DFT results

* zinc blende silicon carbide, Cu interstitial, q = +1, n_def = 1 × 10²⁰ cm⁻³, no scattering by free carriers: PBEsol (partly with r²SCAN force constants) + T-matrix and Boltzmann transport (remark: the same calculation in r2SCAN missed its lab check on dopants that give free carriers; the defect's scattering is probably a little low; may not be converged in the phonon mesh) loss of lattice thermal conductivity (LTC) at room temperature 58 %, 1/κ_defective − 1/κ_pristine at room temperature 2.8 m K/kW